Computed values

[PET-MAD-S 1.6 (machine-learned potential)] tetragonal Sr2Zn3Ga4Si (space group P-4m2), neutral silicon self-interstitial (Si(i)), 30-atom cell, from the pure elements: defect formation energy = 2.35 eV
[r²SCAN+rVV10] NiSb2 (space group Pa-3), (001) surface, 9.3 Å film: E_vac − E_F = 4.36 eV
[HISS+SOC] LaScGeO5 (space group C2/c), S substituting for O (site 1 of 3), 5% S: theoretical maximum gap around the Fermi energy = 4.643 eV, theoretical gap between the highest occupied and lowest unoccupied levels = 4.643 eV
[PET-OMat-S (machine-learned potential)] monoclinic Al8PAs3Sb4 (space group Pm), tin at the aluminum position (SnAl) (site 7 of 8), 1 in 16: energy of substitution = 0.93 eV
[DFT-PBEsol] famatinite (Cu3SbS4), cobalt at the antimony position (CoSb), 1 in 4: density of states within about 0.4 eV of the Fermi energy = 0.412 states/eV per atom, electron spin polarization in an energy window around E_F = 0.85 %, largest single-site spin moment (m_max) = 0.517 μ_B
[HISS] monoclinic Hf2Zr2GaSi (space group C2): density of states within about 0.4 eV of the Fermi energy = 0.521 states/eV per atom, alloy formation enthalpy from the I422 parent compounds Zr4GaSi and Hf4GaSi = 1.212 meV per atom
[r²SCAN+rVV10] monoclinic Co3Se4O10Cl2 (space group C2/m), chromium at the cobalt position (CrCo) (site 2 of 2), 1 in 6: net spin magnetic moment per cell = 17 μ_B, largest single-site spin moment (m_max) = 2.622 μ_B
[DFT-HSE06] monoclinic PdAgF4 (space group P21/c), (001)-oriented surface, 5.6 Å film (remark: doubtful: a missing or small moment may come from starting with too little spin, or none): theoretical bandgap = 0.00 eV
[DFT-PBEsol] La5YSb6 (space group C2/m), (010) surface, 13.6 Å film: E_vac − E_F = 3.47 eV
[DFT-HSE06] trigonal NiCu5 (space group P-3m1), (10-10)-oriented surface, 4.3 Å film: theoretical bandgap = 0.00 eV
[HSEsol] monoclinic K2InGaS4 (space group Pc) (remark: doubtful: it includes the strain energy of another functional's geometry): alloy formation enthalpy from the Pna21 parent compounds KInS2 and KGaS2 = 0.645 meV per atom
[DFT-r2SCAN] MgNi2P2 (space group I4/mmm), (100) surface, 7.6 Å film: E_vac − E_F = 4.45 eV
[DFT-PBEsol] Cd4AsSe2I (space group I-42m), (100) surface, 12.4 Å film: surface energy σ = 0.38 J m-2
[HSE06+D3(BJ)] monoclinic ordered W0.4Mo0.6Se2 (space group Cm): theoretical bandgap = 1.44 eV; vs measured: W0.4Mo0.6Se2 (alloy, P63/mmc): smallest direct gap = 1.55 eV (single crystal, 300 K, A exciton transition energy, exciton binding not added, piezoreflectance)
[DFT (LDA)] rhombohedral Al8C3N4 (space group R-3m), iron at the aluminum position (FeAl) (next to 1 C and 3 N), 1 in 24: density of states within about 0.4 eV of the Fermi energy = 0.117 states/eV per atom, electron spin polarization in an energy window around E_F = 15.42 %, net spin magnetic moment per cell = 4.717 μ_B, largest single-site spin moment (m_max) = 3.634 μ_B
[PET-OMAD-S+D3(BJ) (machine-learned potential)] monoclinic InSb3S2Te4 (space group Pm): ΔE_f = -0.21 eV/atom
[r²SCANh] wolframite-type ScTaO4, iridium at the tantalum position (IrTa), 12.5% Ir: theoretical maximum gap around the Fermi energy = 2.129 eV, theoretical gap between the highest occupied and lowest unoccupied levels = 1.395 eV, net spin magnetic moment per cell = 2 μ_B, largest single-site spin moment (m_max) = 0.966 μ_B
[DFT-r2SCAN] tetragonal MgY2In9 (space group P4/mmm), neutral indium vacancy (VIn) (site 1 of 4), 24-atom cell: density of states within about 0.4 eV of the Fermi energy = 0.419 states/eV per atom
[PBEsol+DMFT] Ni2GeO4 (space group Fd-3m), Si substituting for Ni, 1 in 8: maximum long-time d-shell magnetic moment in the paramagnetic phase = 1.879 μ_B, maximum equal-time d-shell moment = 1.913 μ_B
[DFT-PBEsol] K2AlF6 (space group P-3m1), (11-20) surface, 11.2 Å film: E_vac − E_F = 8.24 eV
[MGGAC] orthorhombic ZrTa2C (space group Cmmm), (100)-oriented surface, 9.6 Å film: density of states within about 0.2 eV of the Fermi energy = 0.564 states/eV per atom
[DFT-HSE06] tetragonal Sr2Pd4PSb3 (space group P-4m2), bismuth at the antimony position (BiSb) (4-fold site), 1 in 12: density of states within about 0.4 eV of the Fermi energy = 0.395 states/eV per atom
[DFT-r2SCAN] orthorhombic Ca2YAu2AgIn3 (space group Amm2), (010)-oriented surface, 20.3 Å film: E_vac − E_F = 3.14 eV
[SG4] NbRu6Al5 (space group Immm), (001) surface, 19.1 Å film: E_vac − E_F = 4.66 eV
[DFT-r2SCAN] FeIr9Rh2 (space group P4/mmm), Pt substituting for Rh, 1 in 8: lattice parameter a = 3.831 Å, cell length c = 11.47 Å, mean dopant-site bond length (CN = 12) = 2.730 Å, relative change in volume per atom = 0.239 %
[DFT-r2SCAN] rhombohedral Y3Sc2 (space group R-3m), (11-20)-oriented surface, 5.1 Å film: density of states within about 0.2 eV of the Fermi energy = 2.359 states/eV per atom
[MVS] rhombohedral Hf3N (space group R-3c), (11-20)-oriented surface, 11.0 Å film: density of states within about 0.2 eV of the Fermi energy = 0.645 states/eV per atom
[DFT-PBEsol] cubic HfRhNiSn (space group F-43m), (110)-oriented surface, 4.5 Å film: surface energy σ = 1.56 J m-2
[DFT-HSE06] orthorhombic Sr2Pd5Au5 (space group Pmmm), indium at the gold position (InAu) (12-fold site), 1 in 10: energy of substitution = -0.67 eV
[DFT-r2SCAN] Zr2O (space group P42/mnm), (001) surface, 9.8 Å film: surface energy σ = 1.87 J m-2
[DFT-HSE06] orthorhombic Ca2GeP2 (space group Cmc21), neutral calcium antisite on the germanium site (CaGe), 30-atom cell: theoretical maximum gap around the Fermi energy = 0.816 eV, theoretical gap between the highest occupied and lowest unoccupied levels = 0.816 eV
[HSEsol] HfZrVS6, two-dimensional (2D) nanosheet: E_vac − E_CBM = 5.74 eV